According to r2SCAN, F on O's site next to interstitial F in monoclinic ZrO2 (P21/c) (charge 0, on the O site with 3 Zr at 2.05 to 2.16 Å, atom: F with 1 F at 2.24 Å, 3 Zr at 2.27 to 2.44 Å and 7 O at 2.39 to 2.87 Å, part of the defect) has a ground-state Bader charge of F of -0.81 e.
At the r²SCAN+rVV10 level, a C atom (in a molecule with no bond to the surface; bonded to 3 H and C) of intact adsorbed acetic acid on hydroxylated α-cristobalite SiO₂(101) (single silanols, 4.9 OH/nm²) (coverage 0.61 per nm²) shows a r(C-H) of 1.09 Å, a C–C bond length of 1.49 Å and a z − z(top heavy atom of the adsorbate-free surface) of 2.4 Å.
According to DD-PBE0 on HSE06 geometries, Ag on Zn's site in wurtzite ZnO (P63mc) (charge 0, spin 1/2, about C3v symmetry, nucleus: O with 4 Zn at 1.97 Å, 4.96 Å from the atom with the most spin, mean of 3 alike) has an a_iso(¹⁷O) of -2.22 MHz, an anisotropic ¹⁷O hyperfine coupling constant b (A∥ = a + 2b) of -1.78 MHz, a ¹⁷O quadrupolar coupling constant C_Q of -0.12 MHz and a spin density integrated over the atom's Voronoi cell of 0.009 electrons.
At the r²SCAN+rVV10//rev-vdW-DF2 level, the surface reaction H₂O* + I* → HI* + OH* on the Ru/Si-terminated (110) surface of CsCl-type RuSi (remark: the same calculation in rev-vdW-DF2 missed its lab check) shows an activation energy E_a (reference: reactants adsorbed separately) of 1.28 eV.
At the r²SCAN+rVV10 level, a C atom (in C2H6Al; bonded to 3 H and Al, and to Rh of the surface) of reacted AlHMe2 (split into C2H6Al (on Rh) and H (on Rh)) on bare Rh(111) slab (coverage 1.01 per nm²) (remark: other products may be lower) shows a r(C-H) of 1.10 Å, a r(C-Al) of 2.34 Å, a length of the C-Rh bond to the substrate of 2.14 Å and a z − z(top heavy atom of the adsorbate-free surface) of 2.3 Å.
According to r2SCAN, an In atom (bonded to 4 O; to 5 O without the defect; 2.39 Å from the defect) at an O vacancy (charge +2; the missing O was bonded to 3 In and 1 Zn; nearest metals In at 2.4 Å, In at 2.6 Å, Zn at 2.8 Å, In at 3.2 Å and Zn at 3.3 Å) in low-density amorphous InGaZnO₄ (5.24 g/cm³) (remark: not checked against measurements; a learned potential made the glass; includes a lasting rearrangement of the glass; without the cell's charged background, about 0.2 eV higher per unit of positive charge; with the core hole its sign may differ) has an In 1s binding energy shift without final-state effects, relative to the In average in the defect-free film of 0.24 eV and an initial-state contribution to the In 1s binding energy shift, referenced to the same atom with no defect present of 0.23 eV.
According to ωB97M-V/C-PCM//B3LYP-D4, HF₂⁻-induced Si–Si cleavage of SiH(SiH₃)₂-SiH₃ in water (cluster model for Si) (3 further explicit waters, etchant at 1 mol/L, associative path) (remark: this method missed its lab check) has a free energy of the pre-reaction complex with respect to the isolated reactants at 25 °C of 37.0 kJ mol⁻¹, a Gibbs free energy of the first transition state (Si-F bond formation and 2 H transfers) relative to the separated reactants at 25 °C of 73.0 kJ mol⁻¹, a free energy of the adduct intermediate relative to the isolated reactants at 25 °C of 67.3 kJ mol⁻¹, a Gibbs free energy of TS2 (Si–Si cleavage and H transfer) relative to the separated reactants at 25 °C of 113.9 kJ mol⁻¹ and a Gibbs free energy of the product complex relative to the separated reactants at 25 °C of -45.7 kJ mol⁻¹.
According to RPA@PBEsol//r²SCAN+rVV10, Hf(NMe2)4 adsorbed on hydroxylated monoclinic HfO2(-111), with 2.3 terminal OH and 2.3 bridging OH per nm² (coverage 0.76 per nm², intact) (remark: not checked against measurements; at best metastable, as a reacted form is lower in r2SCAN+rVV10) has an adsorbate binding energy E_b (more negative = stronger binding) of -2.73 eV.